Simulation summary

With r²SCAN+rVV10, we obtain for Np2MnRb2Te6 in No. 12 a Np 5f-band center vs. E_F (occupied states) of -0.93 eV, a number of electrons in occupied 5s states per Te atom of 1.7, a Te 5s-band center vs. E_F (occupied states) of -10.41 eV, a number of electrons in occupied 5p states per Te atom of 4.6 and a Te 5p-band center vs. E_F (occupied states) of -1.99 eV.
With r2SCAN, we obtain for SrSi7P10 in No. 1 a valence-band hole effective mass at an angle of 33° to c of 0.70 mₑ, a m_h* (8° from a*) of 1.5 mₑ and an effective mass of holes at 35° to the ac-plane normal of 4.9 mₑ.
Calculations on Li2Sn in Cmcm with r2SCAN yield a formation energy from the elements of -0.41 eV per atom.
With r²SCAN + spin-orbit coupling, we obtain for LiCsSeO4 in No. 159 a spin-orbit-induced spin splitting in the valence band of 0.00 meV and a spin-splitting energy ΔE (CB) of 0.00 meV.
Calculations on GdPd3 in Pm-3m with r2SCAN yield a real part ε_1 of the complex permittivity for 633 nm light of 15 and an imaginary relative permittivity (2nk) at 633 nm of 10.
Calculations on Sn3Na4S8 in No. 15 with r²SCAN + spin-orbit coupling yield a spin-orbit-induced spin splitting in the valence band of 0.00 meV, a VB spin-splitting coefficient α of 0.00 eV Å, a spin-splitting energy ΔE (CB) of 0.00 meV and a k-linear conduction-band spin-splitting coefficient of 0.00 eV Å.
With r²SCAN+U, we obtain for HfVO4 in C2/m a ratio of bulk modulus to shear modulus of 2.87, a compressional wave velocity of 5.97 km/s, a transverse sound velocity of 2.91 km/s, a mean sound velocity v_m of 3.27 km/s, a Debye temp. of 415 K and an amorphous limit of the lattice thermal conductivity of 1.2 W/(m K).
Calculations on Pd2RbCsO4 in No. 38 with r2SCAN yield a 4d-projected local density of states at the Fermi level per eV per palladium atom of 0.24 and a 2p-projected local density of states at the Fermi level per eV per oxygen atom of 0.17.
Calculations on YPSe2S2 in P-1 with r²SCAN+rVV10 yield a conduction-band effective mass of 0.87 mₑ.
With r2SCAN, we obtain for SnCa3 in No. 176 a number of interstitial electrons per formula unit of 0.71.
Calculations on NaBrO4·H2O in C2/c with HSE06 yield a calculated electronic band gap of 5.67 eV.
With r²SCAN+rVV10 shifted to the HSE06 gap, we obtain for C5H4ClGeNOS in No. 14 a direct-transition absorption onset at α = 1 × 10⁴ cm⁻¹ of 3.78 eV, a calculated absorption onset energy minus bandgap of 0.11 eV, a direct-transition absorption onset at α = 10 × 10⁴ cm⁻¹ of 3.87 eV, an α_direct at λ = 589 nm of 0.00 per μm and an ideal solar conversion efficiency of a 0.5 micron thick PV cell without phonon-assisted absorption of 0.3 %.
With r2SCAN, we obtain for CuCoZr2Ge2 in No. 156 a lightness (L*) of 78, a redness (a*) of 0.00, a b* of 4 and a C*_ab of 4.
Calculations on NaAgCuBr5 in C2/c with r²SCAN+U+rVV10 yield an average volume per atom of 27.9 Å³ per atom.
With r²SCAN+rVV10, we obtain for Li2TeO3 in No. 15 a minimum tellurium–oxygen bond distance d_min of 1.86 angstrom and a minimum lithium–oxygen bond distance d_min of 1.92 angstrom.
Calculations on PbK2SeS in No. 11 with r²SCAN+rVV10 yield a Bader volume averaged over K sites of 22.7 Å3, a Bader volume averaged over Pb sites of 28.6 Å3, a Bader volume averaged over Se sites of 45.2 Å3 and a Bader volume averaged over S sites of 40.2 Å3.